Q: What does r²SCAN give for a (110)-oriented surface of Cu₂MoO₄ in Fddd?
A: The surface energy σ is 0.30 J m⁻².

Task: estimate the r2SCAN+D4 result for the (100) surface of VSe2I2 in C2/m.
Answer: surface energy σ 0.19 J m⁻²

Task: estimate the r2SCAN+rVV10 result for HfIn₃₁Sn₁₆S₁₆ in P2.
Answer: calculated bandgap energy 0.00 eV

Task: estimate the r2SCAN+rVV10 result for Pd13Sn2 in P-1.
Answer: E_form -0.30 eV atom⁻¹

Q: What does r2SCAN+rVV10 give for KBi₂CuS₄ in Cmc2₁?
A: The bulk modulus B0 is 39 GPa.

Q: What does r²SCAN give for Lu2Rh3Ge in R-3m?
A: The total magnetic moment per atom is 0.00 μ_B/atom.

Task: estimate the r2SCAN+rVV10, against HSE06's band edges result for a Ni interstitial defect (Niᵢ) in Ag₃SbSe₂S₂ in C2.
Answer: donor energy level below the bottom of the conduction band 0.26 eV and depth ΔE of the deepest defect level from the closer of Ec and Ev 0.44 eV

Q: What does r2SCAN+rVV10 give for a (001)-oriented surface of InAsTe₃ in P2₁/c?
A: The surface energy σ is 0.15 J m⁻².

Task: estimate the r²SCAN result for a neutral N vacancy in AlTi7N8 in Fm-3m.
Answer: M_tot(with vacancy) − M_tot(pristine) 0.00 Bohr magnetons

Q: What does an optimally tuned hybrid (PBE-based, with a spin-orbit correction) give for CuInSiS4 in I-4?
A: The offset of the lowest direct gap above the band gap, calculated with the optimally tuned hybrid is 0.07 eV.

Q: What does HSE give for Ag₂HgGeSe₂S₂ in C2?
A: The total magnetic moment per atom is 0.00 μ_B/atom.

Task: estimate the r²SCAN result for Ag₃Cd in P4/mmm.
Answer: mean atomic volume 18.0 Å³ per atom

Task: estimate the r2SCAN+U result for double perovskite Ba2MgWO6 in Fm-3m.
Answer: rigidity modulus 82 GPa and Young modulus 205 GPa

Task: estimate the r²SCAN result for ordered CdTe₀.₅Se₀.₅ in I4̄2d.
Answer: ion-clamped dielectric constant (r²SCAN) 7.08

Task: estimate the RPBE result for a (101)-oriented surface of PrRhGe in Pnma.
Answer: carbon adsorption energy calculated with the RPBE functional 2.72 eV

Task: estimate the G0W0 from r2SCAN (with r2SCAN's spin-orbit coupling added) result for ZnBe₃Te₄ in I4̄2m.
Answer: calculated minimum direct band gap (G0W0+SOC) 2.91 eV and calculated offset of the smallest direct gap above the band gap in G0W0 with SOC 0.00 eV

Task: estimate the r²SCAN result for Tb₂CuGe₄O₁₂ in P1̄.
Answer: E_form -2.29 eV atom⁻¹

Q: What does r²SCAN give for BaSi₄O₉ in P321 (remark: without LO-TO splitting)?
A: The highest-frequency Γ mode without LO–TO splitting is 1075 cm^-1.

Task: estimate the r²SCAN result for Nd₃Ni₃Bi₄ in I4̄3d.
Answer: O adsorption energy (r2SCAN) -1.36 eV, C adsorption energy (r2SCAN) 3.03 eV and r²SCAN adsorption energy difference ΔE_C* − ΔE_O* 4.39 eV

Task: estimate the r²SCAN result for CsLu₂CuSe₄ in Cmcm.
Answer: crystallographic density Dx 6.80 g cm⁻³, formation energy with respect to competing phases 35 meV atom⁻¹ and E_coh 4.57 eV atom⁻¹

Q: What does r2SCAN+rVV10 give for Sc₃Bi₂Te in Cmcm?
A: The bulk modulus B0 is 67 GPa.

Task: estimate the r²SCAN result for Pd₃Ag₅ in Cmmm.
Answer: bulk modulus B0 130 GPa

Q: What does r2SCAN+rVV10 give for Zr₃SnC in Pm3̄m?
A: The E_form is -0.64 eV atom⁻¹.

Task: estimate the HSE06 with spin-orbit coupling where it matters, at 300 K result for ordered AgIn₀.₅Ga₀.₅TeSe in C2.
Answer: m*_DOS,h (HSE06) 0.55 m_0

Q: What does r²SCAN give for CaNiRuGe2 in I-4m2?
A: The E_form is -0.57 eV atom⁻¹.

Task: estimate the r2SCAN+rVV10 result for Ag₈Cu₈Zn₈Sn₇ReSe₃₂ in I4̄ (remark: the magnetic order is undecided).
Answer: total magnetic moment per atom 0.02 μ_B/atom

Task: estimate the r²SCAN result for a Zn interstitial defect (Znᵢ) in LuAM in P2₁/c.
Answer: Eb of one added Zn atom -2.64 eV, insertion voltage for a single Zn atom -1.32 V, effective volume of one added zinc atom 10.9 Å³ and Zn-induced change in net cell magnetic moment (one atom added) 0.00 Bohr magnetons

Task: estimate the r2SCAN+rVV10 result for AlAs₃O₆ in Cc.
Answer: total magnetic moment per atom 0.00 μ_B/atom

Q: What does r²SCAN give for Ba₂PrSbO₆ in R3̄?
A: The E_form is -2.84 eV atom⁻¹.

Task: estimate the r2SCAN+rVV10 result for a (110)-oriented surface of AgHg₂BSe₄ in I4̄2m.
Answer: surface energy σ 0.36 J m⁻²

Q: What does r²SCAN give for SrZn₂O₃ in Pnma?
A: The mean atomic volume is 13.8 Å³ per atom.

Q: What does r²SCAN give for Y₃Cu₄Ge₄ in Immm?
A: The bulk modulus B0 is 106 GPa.